Calculations on the reaction [C3H9O3Si]* + Hf(NMe2)4 → NMe2* + [C3H9O3Si]Hf(NMe2)3* (Hf(NMe2)4 = tetrakis(dimethylamido)hafnium) at a full inhibitor layer of trimethoxy(phenyl)silane (bound by SiPh(OMe)3 → SiC9H13O3* + ½ H2; 1.3 per nm²) on clean (110) facet of W (supercell area 1.48 nm², p_gas = 10 Pa) with transition-state theory on optB88-vdW//r2SCAN+rVV10 (remark: not checked against measurements; from a constrained structure, not a true saddle; with estimated vibrations) yield a base-10 logarithm of the unimolecular rate constant from the adsorbed state in s⁻¹ at 250 °C of -4.2.

With BEEF-vdW on rev-vdW-DF2 geometries, we obtain for an ordered monolayer of the phosphonic acid C6H7O3P (R-PO(OH)2 → RPO3H* + H*, R = phenyl, H* on a surface anion) on clean α-Al2O3(0001) surface (remark: not checked against measurements; a small difference, which magnifies errors; at one density or more, protons moved, so the layer isn't quite the equation's product; at one density or more, includes a rearrangement of the surface) an energy change per molecule added on taking the packing density from 2.56 to 3.41 per nm² (negative if energy is released) of -1.7 eV and an energy change per molecule added on taking the packing density from 3.41 to 5.11 per nm² (negative if energy is released) of -1.4 eV.

With r2SCAN+rVV10, we obtain for a shorted capacitor of wurtzite Al0.67Sc0.33N (0001) between N-ended TiN(111) electrodes (8 cation planes thick, ordered alloy with zigzag chains of the rarer cation, rock-salt TiN strained to fit the film, abrupt single-domain model) (remark: not checked against measurements; the electrode is strained by up to 5.6%) a polarisation along the film normal at mid-thickness as a proportion of its bulk value of 100 %.

Calculations on an interstitial Mo atom (Mo_{i}) in gallium(III) nitride (GaN) (lowest-energy structure taken separately for each charge) with DD-r2SCAN (remark: not checked against measurements) yield a (+2/+3) charge transition level above the VBM of 1.81 eV, a linear pressure coefficient of ε(+3/+2) − E_VBM of -7 meV/GPa and a d(EC − ET)/dp, +3/+2 level of 44 meV/GPa.

Calculations on aqueous complex formation ([Hf(OH)2(H2O)6]^2+ + C2H2O4 = [Hf(C2O4)(H2O)6]^2+ + 2 H2O) (ligand, in any protonation state: oxalate) with LC-ωPBE-D3(BJ)/SMD//B3LYP-D4 with no outer waters (remark: not checked against measurements, and ωB97M-V/SMD's mean absolute error on binding constants is 8.1 log units) yield a decimal logarithm of the equilibrium constant K at 25 °C of 13.1.

Calculations on an unsupported (100) slab of rutile TiO2 (space group P42/mnm) containing 6 cation layers (2×2 surface unit cell, area 54 Å², H2O adsorbed on both sides, 8 on each) with r2SCAN+rVV10 (remark: not checked against measurements) yield a surface stress along the 5.90 Å cell edge (tensile positive) of 0.60 N/m, a surface stress f⊥ (perpendicular to the 5.90 Å cell edge, positive for tension) of -0.82 N/m and an absolute in-plane shear surface stress parallel to the 5.90 Å cell edge of 0.00 N/m.

With scalar-relativistic r2SCAN, we obtain for an isolated pair of neutral Cu and Rh atoms (lowest electronic state found) an E(HOMO) at a distance of 0.3 Å of -4.86 eV, an E(HOMO) at a distance of 0.35 Å of -5.16 eV, an E(HOMO) at a distance of 0.4 Å of -5.19 eV, an E(HOMO) at a distance of 0.45 Å of -4.91 eV, an E(HOMO) at a distance of 0.5 Å of -4.28 eV and an E(HOMO) at a distance of 0.6 Å of -4.66 eV.

Calculations on anatase-phase TiO2 with 2 Ba substituted for Ti and 2 O atoms removed in a cell of 8 formula units (most stable arrangement identified, cell fully relaxed at 0 GPa) with DFT (PBEsol) (remark: the same calculation in r2SCAN+rVV10 missed its lab check; the rutile cell is probably only metastable; the rutile cell is partly reconstructed; the anatase cell is probably only metastable; these methods wrongly put other TiO2 phases below rutile) yield an E_rel (rutile reference) of -153.2 meV per formula unit.